Computed values

[RPBE] rhombohedral TiTaCAl (#160) (remark: doubtful: it includes the strain energy of another functional's geometry): heat of formation = -0.61 eV per atom
[PBE] Dy5Mn4Co15B6 (P6/mmm): heat of formation = -0.36 eV per atom